Calculated properties

HSE06 run on ZrO2 (space group P42/nmc), interstitial Mn (remark: this charge state isn't settled) finished: shortest Mn–O separation, defect charge +7 = 1.82 Å, shortest Mn–O separation, defect charge +6 = 1.81 Å, shortest Mn–O separation, defect charge +4 = 1.84 Å, shortest Mn–O separation, defect charge +3 = 1.85 Å, shortest Mn–O separation, defect charge +2 = 2.06 Å, shortest Mn–O separation, defect charge +1 = 2.13 Å
LAK with a full core hole on r2SCAN geometries run on amorphous In-Ga-Zn oxide (In:Ga:Zn = 4:1:1), O atom (neighbours Ga at 1.86 Å (which has 4 O), Zn at 2.03 Å (4 O), Zn at 2.07 Å (4 O), In at 2.30 Å (4 O); 2.62 Å from the defect) at an O vacancy (charge 0; the missing O was bonded to 1 In, 1 Ga and 2 Zn; nearest metals Ga at 1.6 Å, In at 1.7 Å, Zn at 2.4 Å, Zn at 2.5 Å and Zn at 3.5 Å) (remark: such values missed their lab check; a learned potential made the glass) finished: shift in the O K-edge absorption threshold with respect to the same atom without the defect = 0.02 eV, centre-of-gravity shift of the O K-edge absorption spectrum with respect to the same atom in the defect-free cell = 0.18 eV
rev-vdW-DF2//r2SCAN+rVV10 run on uncovered AlN (10-10) crystal face, etch step *AlCl + HCl(g) → *AlCl-Cl + H (on 1 N) (HCl splitting its H-Cl bond; once the site has reacted with 1 HCl), 0.93 nm² cell (remark: not checked against measurements) finished: adsorption energy E_ads before reaction (negative = exothermic) = -0.88 eV
r2SCAN with semicore states run on low-density amorphous structure of InGaZnO4 at 4.75 grams per cubic centimetre, O atom (bonded to 2 In and 1 Zn at 1.94 to 2.08 Å), defect-free, quenched sample 8 (remark: such values missed their lab check; a learned potential made the glass) finished: nuclear quadrupole coupling constant C_Q of ¹⁷O = 4.92 MHz